First-principles data

1. CaThCl6 in R-3: r²SCAN+rVV10 energy above the hull (EAH) 54 meV/atom, cohesive energy 4.67 eV atom⁻¹, crystal density 3.44 g/cc, formation energy with SOC -2.617 eV atom⁻¹
2. CsAcVS$_{4}$ in P2$_{1}$/m: HSE06 hybrid DFT size of the largest magnetic moment inside any vanadium atomic sphere 0.88 μ_B